Simulation summary

Task: estimate the harmonic transition-state theory on rev-vdW-DF2 result for the reaction BH* → B* + H* on Co(0001) (remark: this method missed its lab check on barriers).
Answer: log10 of the forward rate constant in s⁻¹ (200 °C) 6.7, log10 of the forward rate constant in s⁻¹ (300 °C) 7.8, log10 of the forward rate constant in s⁻¹ (400 °C) 8.6 and log10 of the backward rate constant in s⁻¹ (300 °C, per site at unit coverages) 10.3

Task: estimate the r²SCAN with spin–orbit coupling result for Li4RhH4 (I4/m) (r2SCAN-relaxed structure).
Answer: mean Fermi velocity 6.71 ×10⁵ m/s

Task: estimate the r²SCAN+rVV10 result for wurtzite AlN with Ga on 12.5% of the cation sites and Y on 12.5% of the cation sites (stress-free, one quasi-random Al36Ga6Y6N48 cell).
Answer: density 3.978 g/cm³, effective polar phonon frequency (perpendicular to c) 601 cm-1 and effective polar phonon frequency (along c) 538 cm-1

Q: What does r2SCAN give for a substitutional aluminum impurity (Al_Nb) in niobium metal (Nb) (Im-3m) (remark: not checked against measurements)?
A: The solution energy (against bulk Al) is -0.83 eV.

Task: estimate the r²SCAN+rVV10//rev-vdW-DF2 result for the dissociation step C2_ads → 2 C_ads on Ir(211) (remark: not checked against measurements).
Answer: reaction energy (each species adsorbed separately) -0.02 eV

Q: What does PBEsol with a finer k-mesh on r²SCAN+rVV10 geometries give for a short-circuited Pd(001)/PbTiO3(001)/Pd(001) capacitor with a tetragonal P4mm film (17 cation planes thick, ending in PbO, fcc Pd strained to fit the film, abrupt single-domain model) (remark: the same calculation in HSE06 missed its lab check)?
A: The electron barrier (interface that the polarization points away from) is 1.22 eV, the electron barrier (interface that the polarization points toward) is 0.50 eV, the hole barrier (interface that the polarization points away from) is 0.45 eV and the hole barrier (interface that the polarization points toward) is 1.16 eV.

Task: estimate the r2SCAN result for a Zn atom (bonded to 3 O; 3.95 Å from the defect) at an O vacancy (charge 0; the missing O was bonded to 1 Ga and 2 Zn; nearest metals Ga at 1.5 Å, Zn at 1.7 Å, Zn at 1.9 Å, Ga at 2.7 Å and Ga at 2.7 Å) in a-InGaZnO4 obtained at a quenching rate of 270 K ps⁻¹ (remark: such values missed their lab check; a learned potential made the glass; includes a lasting rearrangement of the glass).
Answer: quadrupole coupling C_Q of ⁶⁷Zn -52.1 MHz and field-gradient asymmetry η 0.81

Task: estimate the r²SCAN+rVV10 result for a freestanding (100)-oriented antipolar Pbca Hf0.5Zr0.5O2 thin film with a thickness of 6 cation layers (1 H2O adsorbed on each side of the slab per 27 Å² cell, Hf and Zr on alternating planes, indexed to a 10.0 × 5.2 × 5.1 Å bulk cell) (remark: not checked against measurements).
Answer: effective coordination number in cation layer 1 (counted from the surface, mean of both faces) 6.1, effective coordination number in cation layer 2 (counted from the surface, mean of both faces) 6.8 and effective coordination number in cation layer 3 (counted from the surface, mean of both faces) 6.9

Q: What does HSE06 ΔSCF on r²SCAN+rVV10 geometries give for an O atom (in C13H17HfO; bonded to C and Hf) of the adsorbed product of the step Si-H* + Hf(MeCp)2Me(OMe) → Si-Hf(MeCp)2(OMe)* + CH4 on Si(100)-(2×1) with the dangling bond of every dimer atom saturated by one H (θ = 0.85 nm⁻²) (remark: its lab check passed, but had no case like this; the product may have lower forms)?
A: The core-level O 1s binding energy (from the vacuum level of the adsorbate-free surface, calibrated to one measured line) is 536.11 eV.

Task: estimate the ωB97M-V//ωB97X-D3(BJ) result for the gas-phase dissociative ionization e⁻ + VMe2 → VMe + CH3⁺ + 2 e⁻ (remark: not checked against measurements).
Answer: thermochemical threshold energy at 0 K 12.20 eV

Task: estimate the optB88-vdW on rev-vdW-DF2 geometries result for an ordered monolayer of the sulfonic acid C4H10O3S (R-SO3H → RSO3* + H*, R = butyl, H* on a surface anion) on adsorbate-free Cu2O(111) (remark: this kind of calculation missed its lab check; a non-stoichiometric surface may be more stable; at one density or more, not every molecule is bonded to the surface; at one density or more, protons moved, so the layer isn't quite the equation's product; at one density or more, includes a rearrangement of the surface).
Answer: packing density with the lowest energy per molecule (out of 3.23 and 4.84) 3.23 molecules/nm²

Q: What does a collision-limit estimate on CCSD(T)//PBE0-D3(BJ) give for the gas-phase reaction CoCp(CO)(OH2) → CoCp(OH2) + CO (remark: not checked against measurements; a ground state's spin is unsure; a large T1 diagnostic)?
A: The log10 of an upper bound on the high-pressure rate constant in s⁻¹ (200 °C) is 2.5, the log10 of an upper bound on the high-pressure rate constant in s⁻¹ (300 °C) is 5.1 and the log10 of an upper bound on the high-pressure rate constant in s⁻¹ (400 °C) is 6.9.

Q: What does optB88-vdW//r²SCAN+rVV10 give for the reaction [C6H13S]* + MoO2Cl2 → Cl* + [C6H13S]MoO2Cl at a full inhibitor layer of hexanethiol (bound by HexSH + OH* → C6H13S* + H2O; 4.5 per nm²) on amorphous Al2O3 with 7.2 OH per nm² (1.11 nm² cell) (remark: not checked against measurements; one patch of a glass that a learned potential made; the slab has a lower form)?
A: The reaction energy (from the separated reactants to the adsorbed products) is -0.40 eV.

Task: estimate the optB88-vdW//rev-vdW-DF2 result for CH2C(O)CHNC on Cu(111) (remark: the same calculation in rev-vdW-DF2 missed its lab check).
Answer: formation energy (against CH4(g), NH3(g), H2O(g) and H2(g)) 7.05 eV

Q: What does PBE0-D3(BJ)//ωB97X-D3(BJ) give for the gas-phase dissociative ionization e⁻ + TiHF2 → TiF2 + H⁺ + 2 e⁻ (remark: not checked against measurements)?
A: The thermochemical threshold energy at 0 K is 16.29 eV.

Task: estimate the scalar-relativistic Hartree-Fock result for the Ar–Ni pair (neutral atoms, isolated) (lowest state found, classical two-body scattering using the repulsive portion of V(R), COM collision energy) (remark: not checked against measurements).
Answer: momentum-transfer cross section (at 100 eV) 3.13 Å², momentum-transfer cross section (at 300 eV) 1.82 Å², momentum-transfer cross section (at 1000 eV) 0.970 Å² and momentum-transfer cross section (at 3000 eV) 0.465 Å²